{"compound": "MgSi0.75Ge0.25P2", "space_group": "I-42d, tetragonal", "system": "random substitutional alloy", "method": "r2SCAN", "mixing energy [meV/atom]": 0.6, "interaction parameter [eV per shared site]": 0.014, "density [g/cm³]": 2.46, "volume above Vegard's law [%]": 0.0}
{"compound": "Y1.5Sc0.5Si2O7", "space_group": "C2/m", "system": "random alloy", "method": "r2SCAN", "mixing energy [meV/atom]": 6.0, "interaction parameter [eV per shared site]": 0.175, "density [g/cm³]": 3.87, "volume above Vegard's law [%]": -0.1}
{"compound": "Hf1.5Ti1.5Ni20B6", "space_group": "Fm-3m", "system": "random alloy", "method": "r2SCAN", "mixing energy [meV/atom]": 0.9, "interaction parameter [eV per shared site]": 0.035, "density [g/cm³]": 9.05, "volume above Vegard's law [%]": 0.0}
{"compound": "CdZnTe (74.3% Cd)", "space_group": "F-43m, cubic", "system": "random substitutional alloy", "method": "r2SCAN+rVV10", "mixing energy [meV/atom]": 6.8, "interaction parameter [eV per shared site]": 0.071, "density [g/cm³]": 5.77, "volume above Vegard's law [%]": -0.3}
{"compound": "Hf(S0.7405Se0.2595)2", "space_group": "P-3m1, trigonal", "system": "random substitutional alloy", "method": "r2SCAN+rVV10", "mixing energy [meV/atom]": 2.2, "interaction parameter [eV per shared site]": 0.017, "density [g/cm³]": 6.37, "volume above Vegard's law [%]": 0.5}
{"compound": "Zr5ZnSn2.167Sb0.833", "space_group": "P6_3/mcm, hexagonal", "system": "random substitutional alloy", "method": "r2SCAN", "mixing energy [meV/atom]": -6.9, "interaction parameter [eV per shared site]": -0.103, "density [g/cm³]": 7.66, "volume above Vegard's law [%]": -0.1}
{"compound": "Sn0.875Rh0.125S", "space_group": "Pnma, orthorhombic", "system": "random substitutional alloy", "method": "r2SCAN+rVV10", "remark": "The cell didn't keep the structure that is given, since its atoms moved up to 1.4 Å from their sites, so its values are those of a distorted form", "mixing energy [meV/atom]": 60.0, "interaction parameter [eV per shared site]": 1.097, "density [g/cm³]": 5.19, "volume above Vegard's law [%]": 1.7}
{"compound": "(Co0.75Rh0.25)2MnSn", "space_group": "Fm-3m, cubic", "system": "random substitutional alloy", "method": "r2SCAN", "mixing energy [meV/atom]": -0.2, "interaction parameter [eV per shared site]": -0.002, "net spin moment [μB/atom]": 1.30, "density [g/cm³]": 9.43, "volume above Vegard's law [%]": 0.9}
{"compound": "In0.633Y0.367N", "space_group": "P6_3mc, hexagonal", "system": "random substitutional alloy", "method": "r2SCAN", "mixing energy [meV/atom]": 58.4, "interaction parameter [eV per shared site]": 0.503, "density [g/cm³]": 6.04, "volume above Vegard's law [%]": 1.0}
{"compound": "Ti0.938V0.062O2", "space_group": "Pbca", "system": "random alloy", "method": "r2SCAN", "mixing energy [meV/atom]": 2.7, "interaction parameter [eV per shared site]": 0.140, "net spin moment [μB/atom]": 0.02, "density [g/cm³]": 4.14, "volume above Vegard's law [%]": 0.1}
{"compound": "Ag1.5Cu1.5PS4", "space_group": "Pmn21", "system": "random alloy", "method": "r2SCAN", "mixing energy [meV/atom]": 20.8, "interaction parameter [eV per shared site]": 0.222, "density [g/cm³]": 4.50, "volume above Vegard's law [%]": -0.2}
{"compound": "CdSe0.5Te0.5", "space_group": "P63mc", "system": "random alloy", "method": "r2SCAN+rVV10", "mixing energy [meV/atom]": 11.2, "interaction parameter [eV per shared site]": 0.089, "density [g/cm³]": 5.71, "volume above Vegard's law [%]": -0.2}
{"compound": "LaSbP (24.4% P)", "space_group": "Fm-3m, cubic", "system": "random substitutional alloy", "method": "r2SCAN+rVV10", "mixing energy [meV/atom]": 32.3, "interaction parameter [eV per shared site]": 0.350, "density [g/cm³]": 6.00, "volume above Vegard's law [%]": 0.1}
{"compound": "SrPtCuSb2", "space_group": "P4/nmm, tetragonal", "system": "random substitutional alloy", "method": "r2SCAN", "remark": "The cell didn't keep the structure that is given, since the atoms of one kind of site moved 0.24 Å together, so its values are those of a distorted form", "mixing energy [meV/atom]": 7.2, "interaction parameter [eV per shared site]": 0.072, "density [g/cm³]": 8.55, "volume above Vegard's law [%]": 0.0}
{"compound": "LaSc0.25Rh0.75O3", "space_group": "Pnma, orthorhombic", "system": "random substitutional alloy", "method": "r2SCAN", "mixing energy [meV/atom]": -3.0, "interaction parameter [eV per shared site]": -0.081, "density [g/cm³]": 7.20, "volume above Vegard's law [%]": -0.3}
{"compound": "GdBiSn2O7", "space_group": "Fd-3m, cubic", "system": "random substitutional alloy", "method": "r2SCAN", "remark": "The cell didn't keep the structure that is given, since the atoms of one kind of site moved 0.21 Å together, so its values are those of a distorted form", "mixing energy [meV/atom]": -6.0, "interaction parameter [eV per shared site]": -0.133, "net spin moment [μB/atom]": 0.00, "density [g/cm³]": 8.03, "volume above Vegard's law [%]": 0.8}